r²SCAN+rVV10 predicts that trimethylamine adsorbed on amorphous Si3N4 with 4.3 NH2 and 4.3 NH per nm² (1.16 nm² cell) (remark: one patch of a glass that a learned potential made; the slab has a lower form) has a difference in cell dipole moment, after minus before adsorption (positive if its positive end points outward) of 0.03 e Å, a ZPVE contribution to the adsorption energy of 0.04 eV and a harmonic-limit adsorption entropy at 250 °C, 1 bar of -144 J/(mol K).

r²SCAN+rVV10 gives HCOOH adsorbed on clean (110) surface of molybdenum (1.12 nm² cell) a difference in cell dipole moment, after minus before adsorption (positive if its positive end points outward) of 0.25 e Å, a work function change ΔΦ on adsorption of -0.43 eV, a ZPVE contribution to the adsorption energy of 0.00 eV and a harmonic-limit adsorption entropy at 250 °C, 1 bar of -187 J/(mol K).

r²SCAN+rVV10 gives aniline adsorbed on (101) surface of α-cristobalite SiO2 at a coverage of 4.9 OCH3 nm⁻² (1.63 nm² cell) a difference in cell dipole moment, after minus before adsorption (positive if its positive end points outward) of -0.44 e Å, a ZPVE contribution to the adsorption energy of 0.03 eV and a harmonic-limit adsorption entropy at 250 °C, 1 bar of -167 J/(mol K).

r²SCAN+rVV10 predicts that MoF6 adsorbed on Cu2O(100) with 5.6×10¹⁴ cm⁻² bridging OH (copper native oxide model) (1.43 nm² cell) (remark: a structure isn't fully relaxed; an electron probably moves on adsorption; the adsorbed molecule is an ion) has a difference in cell dipole moment, after minus before adsorption (positive if its positive end points outward) of -0.86 e Å, a ZPVE contribution to the adsorption energy of -0.01 eV and a harmonic-limit adsorption entropy at 250 °C, 1 bar of -132 J/(mol K).

r²SCAN+rVV10 predicts that tris(dimethylamino)silane adsorbed on bare Ru(0001) (1.01 nm² cell) has a difference in cell dipole moment, after minus before adsorption (positive if its positive end points outward) of 1.10 e Å, a work function change ΔΦ on adsorption of -1.99 eV, a ZPVE contribution to the adsorption energy of 0.05 eV and a harmonic-limit adsorption entropy at 250 °C, 1 bar of -260 J/(mol K).

r²SCAN+rVV10 gives aniline adsorbed on a-MoO3 with 4.1 OH/nm² (Mo native oxide model) (1.46 nm² cell) (remark: an electron probably moves on adsorption; one patch of a glass that a learned potential made; the adsorbed molecule is an ion) a difference in cell dipole moment, after minus before adsorption (positive if its positive end points outward) of 0.72 e Å, a ZPVE contribution to the adsorption energy of 0.03 eV and a harmonic-limit adsorption entropy at 250 °C, 1 bar of -161 J/(mol K).

r²SCAN+rVV10 gives (dimethylamino)trimethylsilane adsorbed on 4H-SiC(0001), with one OH on each top Si atom (0.98 nm² cell) (remark: on the hexagonally stacked one of this polytype's two terraces) a difference in cell dipole moment, after minus before adsorption (positive if its positive end points outward) of 0.20 e Å, a ZPVE contribution to the adsorption energy of 0.03 eV and a harmonic-limit adsorption entropy at 250 °C, 1 bar of -187 J/(mol K).

r²SCAN+rVV10 predicts that bis(ethylbenzene)molybdenum adsorbed on clean (110) surface of tungsten (1.13 nm² cell) (remark: a lower, reacted state exists; crowded by its periodic images; the adsorbed molecule has a nearly broken bond) has a difference in cell dipole moment, after minus before adsorption (positive if its positive end points outward) of 1.14 e Å, a work function change ΔΦ on adsorption of -1.83 eV, a ZPVE contribution to the adsorption energy of -0.21 eV and a harmonic-limit adsorption entropy at 250 °C, 1 bar of -193 J/(mol K).

r²SCAN+rVV10 gives Mo(CO)6 adsorbed on amorphous TiO2 surface with an OH density of 4.1 nm⁻² (1.46 nm² cell) (remark: one patch of a glass that a learned potential made) a difference in cell dipole moment, after minus before adsorption (positive if its positive end points outward) of 0.09 e Å, a ZPVE contribution to the adsorption energy of 0.02 eV and a harmonic-limit adsorption entropy at 250 °C, 1 bar of -171 J/(mol K).

r²SCAN+rVV10 gives PCl3 adsorbed on Si0.5Ge0.5(100)-2×1 surface with one hydrogen atom bonded to each end of every dimer (1.22 nm² cell) (remark: one random arrangement of the alloy) a difference in cell dipole moment, after minus before adsorption (positive if its positive end points outward) of -0.10 e Å, a ZPVE contribution to the adsorption energy of 0.01 eV and a harmonic-limit adsorption entropy at 250 °C, 1 bar of -148 J/(mol K).

r²SCAN+rVV10 predicts that pivalic acid adsorbed on clean (111) surface of copper (0.88 nm² cell) has a difference in cell dipole moment, after minus before adsorption (positive if its positive end points outward) of 0.51 e Å, a work function change ΔΦ on adsorption of -1.03 eV, a ZPVE contribution to the adsorption energy of -0.01 eV and a harmonic-limit adsorption entropy at 250 °C, 1 bar of -167 J/(mol K).

r²SCAN+rVV10 predicts that (1,3-cyclohexadiene)(p-cymene)ruthenium adsorbed on amorphous Al2O3 surface with an OH density of 7.2 nm⁻² (1.11 nm² cell) (remark: includes a surface proton's move; one patch of a glass that a learned potential made; the slab has a lower form) has a difference in cell dipole moment, after minus before adsorption (positive if its positive end points outward) of 0.19 e Å, a ZPVE contribution to the adsorption energy of 0.03 eV and a harmonic-limit adsorption entropy at 250 °C, 1 bar of -203 J/(mol K).

r²SCAN+rVV10 predicts that PH3 adsorbed on Si(100)-(2×1), with one Cl on each dimer atom (1.18 nm² cell) has a difference in cell dipole moment, after minus before adsorption (positive if its positive end points outward) of -0.01 e Å, a ZPVE contribution to the adsorption energy of 0.02 eV and a harmonic-limit adsorption entropy at 250 °C, 1 bar of -94 J/(mol K).

r²SCAN+rVV10 predicts that H2 adsorbed on wurtzite CoO(0001) with 5.7 bridging OH per nm² (a model of cobalt's native oxide), carrying the product of MoCl5 → MoCl4* + Cl* (1.40 nm² cell) (remark: the precursor's own reaction is doubtful) has a difference in cell dipole moment, after minus before adsorption (positive if its positive end points outward) of 0.01 e Å, a ZPVE contribution to the adsorption energy of 0.12 eV and a harmonic-limit adsorption entropy at 250 °C, 1 bar of -105 J/(mol K).

r²SCAN+rVV10 gives butylphosphonic acid adsorbed on AlN(0001) with 0.75 ML NH2 + 0.25 ML NH3 on the surface Al atoms (1.00 nm² cell) (remark: the polar slab has an unscreened field) a difference in cell dipole moment, after minus before adsorption (positive if its positive end points outward) of -0.32 e Å, a ZPVE contribution to the adsorption energy of 0.08 eV and a harmonic-limit adsorption entropy at 250 °C, 1 bar of -229 J/(mol K).

r²SCAN+rVV10 predicts that hexanethiol adsorbed on amorphous HfO2 with 6.7 OH per nm² (1.19 nm² cell) (remark: one patch of a glass that a learned potential made) has a difference in cell dipole moment, after minus before adsorption (positive if its positive end points outward) of 0.06 e Å, a ZPVE contribution to the adsorption energy of 0.04 eV and a harmonic-limit adsorption entropy at 250 °C, 1 bar of -192 J/(mol K).

r²SCAN+rVV10 gives tricarbonyl(1,3-cyclohexadiene)ruthenium adsorbed on monoclinic ZrO2(-111), hydroxylated (4.5 bridging OH per nm²) (1.33 nm² cell) a difference in cell dipole moment, after minus before adsorption (positive if its positive end points outward) of 0.12 e Å, a ZPVE contribution to the adsorption energy of 0.03 eV and a harmonic-limit adsorption entropy at 250 °C, 1 bar of -198 J/(mol K).

r²SCAN+rVV10 predicts that methoxytrimethylsilane adsorbed on clean TiN(100) surface (1.16 nm² cell) has a difference in cell dipole moment, after minus before adsorption (positive if its positive end points outward) of 0.43 e Å, a work function change ΔΦ on adsorption of -0.69 eV, a ZPVE contribution to the adsorption energy of 0.04 eV and a harmonic-limit adsorption entropy at 250 °C, 1 bar of -199 J/(mol K).

r²SCAN+rVV10 predicts that acetylacetone (enol) adsorbed on clean (111) surface of platinum (1.07 nm² cell) (remark: its electronic state is in doubt) has a difference in cell dipole moment, after minus before adsorption (positive if its positive end points outward) of 0.56 e Å, a work function change ΔΦ on adsorption of -0.95 eV, a ZPVE contribution to the adsorption energy of -0.01 eV and a harmonic-limit adsorption entropy at 250 °C, 1 bar of -216 J/(mol K).

r²SCAN+rVV10 gives SiHCl3 adsorbed on amorphous Si2N2O (1.7 NH2/nm², 3.4 OH/nm², 3.4 NH/nm²) (1.18 nm² cell) (remark: includes a surface proton's move; one patch of a glass that a learned potential made; the slab has a lower form) a difference in cell dipole moment, after minus before adsorption (positive if its positive end points outward) of -0.77 e Å, a ZPVE contribution to the adsorption energy of 0.08 eV and a harmonic-limit adsorption entropy at 250 °C, 1 bar of -194 J/(mol K).

r²SCAN+rVV10 predicts that SiH2Cl2 adsorbed on bare Ge(100), with buckled dimers (p(2×2)) (1.28 nm² cell) has a difference in cell dipole moment, after minus before adsorption (positive if its positive end points outward) of 0.04 e Å, a ZPVE contribution to the adsorption energy of 0.01 eV and a harmonic-limit adsorption entropy at 250 °C, 1 bar of -150 J/(mol K).

r²SCAN+rVV10 predicts that tricarbonyl(2,3-dimethylbutadiene)ruthenium adsorbed on clean (0001) surface of cobalt (0.84 nm² cell) has a difference in cell dipole moment, after minus before adsorption (positive if its positive end points outward) of 0.55 e Å, a work function change ΔΦ on adsorption of -1.18 eV, a ZPVE contribution to the adsorption energy of -0.06 eV and a harmonic-limit adsorption entropy at 250 °C, 1 bar of -232 J/(mol K).